At the PBEsol level, Ni on a lattice site in fcc Pt (remark: this method missed its lab check) shows a change in defect formation energy at -1.5% volumetric strain under hydrostatic deformation of -108 meV, a change in defect formation energy at +1.5% volumetric strain under hydrostatic deformation of 99 meV, a strain-induced change in formation energy, (111) biaxial strain of -2% of -121 meV, a strain-induced change in formation energy, (111) biaxial strain of +2% of 99 meV, a ΔE^f (σ ∥ [100], ε = -1%) of -13 meV and a ΔE^f (σ ∥ [100], ε = +1%) of 11 meV.
According to LC-ωPBE-D3(BJ)/SMD//B3LYP-D4 with no outer waters, the aqueous conversion of [Ta(C6H6O7)(OH)3(H2O)] (distorted octahedral, singlet, ligand bound by 1 alcohol O and 1 carboxyl O, protonated at carboxyl O ×2) to [Ta(C6H5O7)(OH)2(H2O)] (octahedral, singlet, ligand bound by 1 alcohol O and 2 carboxyl O, protonated at carboxyl O) (balanced by liquid water; ligand, in any protonation state: citrate) (remark: not checked against measurements) has a standard Gibbs energy change at 25 °C of 15.5 kJ/mol.